With r2SCAN meta-GGA, we obtain for HfN (Fm-3m, no. 225) (under (111)[11-2] shear, all other stress components relaxed) (remark: past the first instability in r2SCAN) an effective elastic constant of the slowest sound wave at shear strain γ = 28% of 16.0 GPa, an effective elastic constant of the slowest sound wave at shear strain γ = 31.5% of 2.5 GPa and an effective elastic constant of the slowest sound wave at shear strain γ = 35% of -10.4 GPa. With r2SCAN meta-GGA, we obtain for Ru (Fm-3m, no. 225) (under (001)[100] shear, all other stress components relaxed) an effective elastic constant of the slowest sound wave at shear strain γ = 3.5% of 116.0 GPa. With r2SCAN meta-GGA, we obtain for GeTe (R3m, no. 160) (polar rhombohedral phase, uniaxial tensile stress along [10-11], lateral stresses relaxed) a minimum eigenvalue of the acoustic tensor at 12.5% tensile strain of 1.2 GPa. Calculations on NiAl (Pm-3m, no. 221) (under (112)[11-1] shear, all other stress components relaxed) with r2SCAN meta-GGA (remark: past the first instability in r2SCAN) yield an effective elastic constant of the slowest sound wave at shear strain γ = 14% of 7.0 GPa, an effective elastic constant of the slowest sound wave at shear strain γ = 17.5% of -0.2 GPa and an effective elastic constant of the slowest sound wave at shear strain γ = 28% of -15.9 GPa. With r2SCAN meta-GGA, we obtain for VC (Fm-3m) (in tension along [100], other stresses relaxed) (remark: past the first instability in r2SCAN) a minimum eigenvalue of the acoustic tensor at 5% tensile strain of 177.7 GPa, a minimum eigenvalue of the acoustic tensor at 7.5% tensile strain of 145.0 GPa, a minimum eigenvalue of the acoustic tensor at 10% tensile strain of 107.4 GPa and a minimum eigenvalue of the acoustic tensor at 15% tensile strain of 29.9 GPa. With DFT (PBEsol), we obtain for Co (P63/mmc) (in biaxial tension in (0001), equal strains in the plane, free along its normal) a minimum acoustic tensor eigenvalue ρv² under 10% biaxial strain of 3.7 GPa. With r2SCAN meta-GGA, we obtain for ZrSi2 (Cmcm, no. 63) (C49 phase (c < a < b setting), (100)[001] shear, remaining stress components relaxed to zero) an effective elastic constant of the slowest sound wave at shear strain γ = 7% of 64.9 GPa and an effective elastic constant of the slowest sound wave at shear strain γ = 10.5% of 55.4 GPa. Calculations on TiAl3 (I4/mmm) (D022 structure, in tension along [001], other stresses relaxed) with r2SCAN meta-GGA yield a minimum eigenvalue of the acoustic tensor at 15% tensile strain of 19.6 GPa and a minimum eigenvalue of the acoustic tensor at 20% tensile strain of 1.8 GPa. With r2SCAN meta-GGA, we obtain for ZrB2 (P6/mmm, no. 191) (AlB2 structure, under uniaxial tensile stress along [2-1-10]) (remark: past the first instability in r2SCAN) a minimum eigenvalue of the acoustic tensor at 12.5% tensile strain of -183.8 GPa and a minimum eigenvalue of the acoustic tensor at 20% tensile strain of -2013.9 GPa. With r2SCAN meta-GGA, we obtain for MgAl2O4 (Fd-3m, no. 227) (spinel structure, uniaxial tension along [100], other stresses relaxed) a minimum eigenvalue of the acoustic tensor at 12.5% tensile strain of 29.4 GPa and a minimum eigenvalue of the acoustic tensor at 15% tensile strain of 25.0 GPa. With r2SCAN meta-GGA, we obtain for Ni3Sn4 (C2/m) (Ni3Sn4-type structure, axes b < c < a, β = 105°, in tension along [100], other stresses relaxed) a minimum eigenvalue of the acoustic tensor at 12.5% tensile strain of 6.8 GPa. Calculations on BaZrO3 (Pm-3m, no. 221) (cubic perovskite phase, loaded in tension along [111] under uniaxial-stress conditions) with r2SCAN meta-GGA (remark: past the first instability in r2SCAN) yield a minimum eigenvalue of the acoustic tensor at 7.5% tensile strain of 82.9 GPa, a minimum eigenvalue of the acoustic tensor at 10% tensile strain of 79.2 GPa, a minimum eigenvalue of the acoustic tensor at 17.5% tensile strain of 57.3 GPa, a minimum eigenvalue of the acoustic tensor at 27.5% tensile strain of 25.8 GPa and a minimum eigenvalue of the acoustic tensor at 42.5% tensile strain of -9.3 GPa. With r2SCAN+rVV10, we obtain for WSe2 (P63/mmc) (2H polytype, in shear on (0001) along [2-1-10], other stresses relaxed) an effective elastic constant of the slowest sound wave at shear strain γ = 6.1% of 2.7 GPa. Calculations on WS2 (P6_3/mmc, no. 194) (2H polytype, [10-10] uniaxial tension, all other stress components zero) with r2SCAN+rVV10 yield a minimum eigenvalue of the acoustic tensor at 22.5% tensile strain of 5.4 GPa. With DFT (PBEsol), we obtain for CoFe (Pm-3m) (in tension along [110], other stresses relaxed) a minimum eigenvalue of the acoustic tensor at 10% tensile strain of 15.9 GPa and a minimum eigenvalue of the acoustic tensor at 12.5% tensile strain of 4.6 GPa. Calculations on WC (P-6m2, no. 187) (WC prototype, relaxed (0001)[1-100] shear at constant hydrostatic pressure P = −2 GPa, stress and strain referenced to the unsheared state at that pressure) with r2SCAN meta-GGA yield an effective elastic constant of the slowest sound wave at shear strain γ = 14% of 56.4 GPa. With r2SCAN meta-GGA, we obtain for InP (P63mc) (wurtzite structure, in tension along [0001], other stresses relaxed) a minimum eigenvalue of the acoustic tensor at 15% tensile strain of 15.3 GPa. Calculations on RuO2 (P4_2/mnm, no. 136) (rutile structure, shear on the (001) plane in the [010] direction, remaining stresses relaxed to zero) with r2SCAN meta-GGA yield an effective elastic constant of the slowest sound wave at shear strain γ = 31.5% of 26.9 GPa. Calculations on Ni2Si (Pnma, no. 62) (Co2Si-type, b < a < c, uniaxial tension along [001], all other stress components relaxed) with r2SCAN meta-GGA yield a minimum eigenvalue of the acoustic tensor at 17.5% tensile strain of 13.1 GPa. Calculations on BAs (F-43m, no. 216) (under (001)[100] shear, all other stress components relaxed) with r2SCAN meta-GGA yield an effective elastic constant of the slowest sound wave at shear strain γ = 35% of 0.2 GPa. With r2SCAN meta-GGA, we obtain for NbAl3 (I4/mmm, no. 139) (D022 structure, [111] tensile loading, all other stress components relaxed to zero) (remark: past the first instability in r2SCAN) a minimum eigenvalue of the acoustic tensor at 15% tensile strain of 22.6 GPa.